Computed values

DFT-PBEsol predicts that a neutral P vacancy (site 5 of 7) in In4Al3P7 (space group R3m) (42-atom cell, from the pure elements) has a formation energy of 2.24 eV. MACE-MPA-0 (machine-learned potential) predicts that the neutral point defect V$_\text{Pd}$ (next to 2 Au and 10 Pd) in Pd$_8$Au (space group I4/mmm) (27-atom simulation cell, Au-rich chemical potentials) has a formation energy of 1.14 eV. MACE-MPA-0 (machine-learned potential) gives the neutral point defect V$_\text{Ca}$ in Ca$_2$AuCu (space group P4/mmm) (supercell size: 32 atoms, reference: pure elements) a formation energy of 1.83 eV. DFT-r2SCAN gives a neutral Li vacancy (4-fold site) in Li3Tl2Br5 (space group C2/m) (30-atom cell, from the pure elements) a formation energy of 4.06 eV. DFT-r2SCAN gives the neutral point defect As$_\text{P}$ (site 4 of 4) in ordered NbAs$_{0.125}$P$_{0.875}$ (space group Cmm2) (supercell size: 32 atoms, reference: pure elements) a formation energy of 0.61 eV. DFT-HSE06 gives the neutral point defect V$_\text{O}$ in Ba$_4$GaO (space group Pmn2$_1$) (supercell size: 24 atoms, reference: pure elements) (remark: doubtful: it includes the strain energy of another functional's geometry) a formation energy of 5.05 eV. DFT-r2SCAN predicts that a neutral Ga vacancy (next to 8 Ga, 2 Hf and 2 Zr) in HfZrGa6 (space group P4/mmm) (32-atom cell, from the pure elements) (remark: doubtful) has a formation energy of 0.20 eV. DFT-r2SCAN gives the neutral point defect Y$_\text{i}$ in Y$_3$PtAuAgIn$_3$ (space group P3) (supercell size: 27 atoms, reference: pure elements) a formation energy of 3.91 eV.